Simulation summary

| Crystal | System | Theory | Remark | Result |
|---|---|---|---|---|
| methylated a-SiO2 (SiOCH model) with 2.8 Si-CH3 and 1.4 OH per nm² | reaction O-H* + Ru(tmm)(CO)3 → O-Ru(CO)3(tmm·H)* (Ru(tmm)(CO)3 = tricarbonyl(trimethylenemethane)ruthenium) at a full inhibitor layer of octylphosphonic acid (bound by OctPO3H2 + OH* → PC8H18O3* + H2O; 0.7 per nm²), at a gas pressure of 10 Pa, in a 1.45 nm² simulation cell | transition-state theory on ωB97M-V//r2SCAN+rVV10 | not checked against measurements; one patch of a glass that a learned potential made; the product can fall back, so it assumes a further step that takes 1 s; the slab may have a lower form; with estimated vibrations | log10 of the net turnover frequency in s⁻¹ at 150 °C, neglecting competing reactions -24.9; log10 of the net turnover frequency in s⁻¹ at 250 °C, neglecting competing reactions -22.2; log10 of the net turnover frequency in s⁻¹ at 350 °C, neglecting competing reactions -20.8 |
| a-Si3N4 slab terminated by NH2 (4.3 nm⁻²) and NH (4.3 nm⁻²) | reaction N-H* + Ru(tmm)(CO)3 → N-Ru(CO)3(tmm·H)* (Ru(tmm)(CO)3 = tricarbonyl(trimethylenemethane)ruthenium) at a full inhibitor layer of benzotriazole (bound by benzotriazole + NH2* → C6H4N3* + NH3; 3.4 per nm²), less one molecule per cell,, at a gas pressure of 10 Pa, in a 1.16 nm² simulation cell | transition-state theory on optB88-vdW//r2SCAN+rVV10 | not checked against measurements; from a constrained structure, not a true saddle; its edge-sharing tetrahedra may be unusually reactive; one patch of a glass that a learned potential made; the product can fall back, so it assumes a further step that takes 1 s; the slab has a lower form; the true top may be higher; with estimated vibrations | log10 of the net turnover frequency in s⁻¹ at 150 °C, neglecting competing reactions -16.2; log10 of the net turnover frequency in s⁻¹ at 250 °C, neglecting competing reactions -15.7; log10 of the net turnover frequency in s⁻¹ at 350 °C, neglecting competing reactions -15.4 |
| clean W(110) | reaction Mo(C6H6)2 → C12H11Mo* + H* (by C-H scission) at a full inhibitor layer of acetic acid (bound by AcOH → C2H3O2* + ½ H2; 7.4 per nm²), at a gas pressure of 10 Pa, in a 1.48 nm² simulation cell | transition-state theory on r2SCAN+rVV10 | not checked against measurements; a structure isn't fully relaxed; from a constrained structure, not a true saddle; the final products' energy is unknown; the inhibitors move aside, over an unknown barrier; with estimated vibrations | log10 of the net turnover frequency in s⁻¹ at 150 °C, neglecting competing reactions -73.7; log10 of the net turnover frequency in s⁻¹ at 250 °C, neglecting competing reactions -59.8; log10 of the net turnover frequency in s⁻¹ at 350 °C, neglecting competing reactions -50.2 |
| amorphous Al2O3 with 7.2 OH per nm² | reaction HfCpCl3 → Hf(C5H5)Cl2* + Cl* (with one of the surface's OH pulled off it and onto the Hf in the product's settled form; HfCpCl3 = trichloro(cyclopentadienyl)hafnium), 1.11 nm² cell, gas at 10 Pa | transition-state theory on ωB97M-V//r2SCAN+rVV10 | r2SCAN+rVV10 missed its lab check on sticking probabilities; includes a surface proton's move; one patch of a glass that a learned potential made; other bonds change too; the product can fall back, so it assumes a further step that takes 1 s; the saddle may be that of another motion; the slab has a lower form | log10 of the net turnover frequency in s⁻¹ at 150 °C, neglecting competing reactions -6.3; log10 of the net turnover frequency in s⁻¹ at 250 °C, neglecting competing reactions -5.1; log10 of the net turnover frequency in s⁻¹ at 350 °C, neglecting competing reactions -4.4; log10 of the net turnover frequency in s⁻¹ at 450 °C, neglecting competing reactions -5.3 |
| bare Ru(0001) | reaction Ru(chd)(CO)3 → C9H7O3Ru* + H* (by C-H scission; Ru(chd)(CO)3 = tricarbonyl(1,3-cyclohexadiene)ruthenium) at a full inhibitor layer of ethanol (bound by EtOH → C2H5O* + ½ H2; 5.7 per nm²), 1.57 nm² cell, gas at 10 Pa | transition-state theory on rev-vdW-DF2//r2SCAN+rVV10 | not checked against measurements; an unconfirmed saddle; no path to this product was searched; the inhibitors move aside, over an unknown barrier; with estimated vibrations | log10 of the net turnover frequency in s⁻¹ at 150 °C, neglecting competing reactions -20.8; log10 of the net turnover frequency in s⁻¹ at 250 °C, neglecting competing reactions -17.6; log10 of the net turnover frequency in s⁻¹ at 350 °C, neglecting competing reactions -15.3 |
| a-HfO2 (6.7 OH/nm²) | reaction O-H* + Hf(MeCp)2Me(OMe) → O-Hf(MeCp)2(OMe)* + CH4 (Hf(MeCp)2Me(OMe) = methoxo(methyl)bis(methylcyclopentadienyl)hafnium) at a full inhibitor layer of aniline (bound by aniline + OH* → C6H6N* + H2O; 4.2 per nm²), less one molecule per cell,, at a gas pressure of 10 Pa, in a 1.19 nm² simulation cell | transition-state theory on r2SCAN+rVV10 | not checked against measurements; a surface atom is drawn up, over an unknown barrier; an unconfirmed saddle; one patch of a glass that a learned potential made; with estimated vibrations | log10 of the net turnover frequency in s⁻¹ at 150 °C, neglecting competing reactions -23.5; log10 of the net turnover frequency in s⁻¹ at 250 °C, neglecting competing reactions -19.9; log10 of the net turnover frequency in s⁻¹ at 350 °C, neglecting competing reactions -17.5 |
| bare TiN(100) slab | reaction RuO4 → RuO3* + O* at a full inhibitor layer of bis(dimethylamino)dimethylsilane (bound by SiMe2(NMe2)2 → SiC4H12N* + C2H6N*; 1.1 per nm²), less one molecule per cell,, at a gas pressure of 10 Pa, in a 1.78 nm² simulation cell | transition-state theory on rev-vdW-DF2//r2SCAN+rVV10 | not checked against measurements; from a constrained structure, not a true saddle; its electronic state is in doubt; other bonds change too; with estimated vibrations | log10 of the net turnover frequency in s⁻¹ at 150 °C, neglecting competing reactions 4.3; log10 of the net turnover frequency in s⁻¹ at 250 °C, neglecting competing reactions 4.3; log10 of the net turnover frequency in s⁻¹ at 350 °C, neglecting competing reactions 4.2 |